DFT results

A Ga atom (bonded to 4 O at 1.83 to 1.89 Å) in amorphous Ga-Zn-O with Ga:Zn = 5:1 (undefected host, quenched structure no. 6) was studied in r2SCAN meta-GGA (remark: such values missed their lab check; a learned potential made the glass), where its ⁷¹Ga quadrupole coupling C_Q (eQV_zz/h) equals 27.2 MHz and its electric field gradient asymmetry parameter equals 0.44.